Calculated properties

Mg8Co3Cu5Sb8 in R3m
functional: DFT (r2SCAN)
shear modulus of elasticity: 48 GPa
Young modulus: 118 GPa

Mn2Co4SbAs in P4/mmm
functional: DFT (r2SCAN)
shear modulus of elasticity: 86 GPa
Young modulus: 224 GPa

Mg$_{2}$AsN$_{3}$ in Cmc2$_{1}$
functional: DFT (r2SCAN)
shear modulus of elasticity: 77 GPa
Young modulus: 196 GPa

AlTi$_{3}$S$_{6}$ in P$\bar{1}$
functional: DFT (r2SCAN)
shear modulus of elasticity: 52 GPa
Young modulus: 126 GPa

Mn3Ni in P4/mmm
functional: DFT (r2SCAN)
shear modulus of elasticity: 39 GPa
Young modulus: 104 GPa

Ti$_{3}$Se in Pm$\bar{3}$n
functional: DFT (r2SCAN)
shear modulus of elasticity: 35 GPa
Young modulus: 96 GPa

Cu3Au-type MnNi$_{3}$
functional: DFT (r2SCAN)
shear modulus of elasticity: 100 GPa
Young modulus: 256 GPa

PtSe in R$\bar{3}$m
functional: DFT (LDA)
shear modulus of elasticity: 31 GPa
Young modulus: 82 GPa

Sr2As in R-3m
functional: r²SCAN+rVV10
shear modulus of elasticity: 10 GPa
Young modulus: 26 GPa

ScCo2Sn in P4/mmm
functional: DFT (r2SCAN)
shear modulus of elasticity: 85 GPa
Young modulus: 209 GPa

corundum-type In$_{2}$O$_{3}$
functional: DFT (r2SCAN)
shear modulus of elasticity: 68 GPa
Young modulus: 182 GPa
lab value: In2O3 (phase not stated): Young's modulus = 160.03 GPa (film, 298 K, crystallised by plasma bombardment at -800 V bias, on glass, 30 nm indentation depth, nanoindentation)

Li$_{2}$Ti$_{3}$VN$_{6}$ in C2/m
functional: DFT (r2SCAN)
shear modulus of elasticity: 173 GPa
Young modulus: 407 GPa

Ba$_{2}$Sn in Pnma
functional: DFT (r2SCAN)
shear modulus of elasticity: 11 GPa
Young modulus: 29 GPa

MnAl4C4 in P63/mmc
functional: DFT (r2SCAN)
shear modulus of elasticity: 107 GPa
Young modulus: 263 GPa

Sc$_{2}$Rh$_{4}$IrAlB$_{2}$ in P4/mbm
functional: DFT (r2SCAN)
shear modulus of elasticity: 112 GPa
Young modulus: 286 GPa

NaSr3RuO6 in R-3c
functional: DFT (r2SCAN)
shear modulus of elasticity: 60 GPa
Young modulus: 152 GPa

Hg$_{3}$Cd$_{4}$Te$_{6}$I$_{2}$ in Cm
functional: r²SCAN+rVV10
shear modulus of elasticity: 9 GPa
Young modulus: 25 GPa

SbO$_{2}$F in P2$_{1}$/c
functional: DFT (r2SCAN)
shear modulus of elasticity: 33 GPa
Young modulus: 82 GPa

InGaSb2 in C2/m
functional: r²SCAN+rVV10
shear modulus of elasticity: 23 GPa
Young modulus: 59 GPa

VO in P4$_{2}$/mmc
functional: r²SCAN+U
shear modulus of elasticity: 60 GPa
Young modulus: 159 GPa

Fe$_{2}$MnGe in P4/mmm
functional: DFT (r2SCAN)
shear modulus of elasticity: 79 GPa
Young modulus: 205 GPa

LiBH4 in Pnma
functional: DFT (r2SCAN)
shear modulus of elasticity: 5 GPa
Young modulus: 14 GPa

Ru2B3 in P63/mmc
functional: DFT (r2SCAN)
shear modulus of elasticity: 190 GPa
Young modulus: 475 GPa

Ti$_{7}$Mn$_{4}$Co$_{4}$Ga in P$\bar{4}$3m
functional: DFT (r2SCAN)
shear modulus of elasticity: 102 GPa
Young modulus: 262 GPa

CsCl-type PdBe
functional: DFT (PBEsol)
shear modulus of elasticity: 33.4 GPa
Young modulus: 95 GPa

VCr$_{2}$C$_{2}$ in Cmcm, spin polarisation off
functional: DFT (r2SCAN)
shear modulus of elasticity: 89.6 GPa
Young modulus: 245 GPa

Mg$_{11}$Ni$_{2}$Mn$_{7}$Ge$_{10}$O$_{40}$ in R$\bar{3}$m
functional: DFT (r2SCAN)
shear modulus of elasticity: 90 GPa
Young modulus: 232 GPa

MgNi$_{3}$Pd$_{4}$ in P4/mmm
functional: DFT (PBEsol)
shear modulus of elasticity: 56 GPa
Young modulus: 152 GPa

CrTe$_{2}$ in Pa$\bar{3}$
functional: DFT (r2SCAN)
shear modulus of elasticity: 31 GPa
Young modulus: 77 GPa

Ba5Mn3Os2O15 in R-3m
functional: r²SCAN+U
shear modulus of elasticity: 54 GPa
Young modulus: 139 GPa

MnCoGa in P$\bar{3}$m1
functional: DFT (r2SCAN)
shear modulus of elasticity: 65 GPa
Young modulus: 168 GPa

ZnGaAsPo in R3m
functional: DFT (r2SCAN)
shear modulus of elasticity: 29 GPa
Young modulus: 74 GPa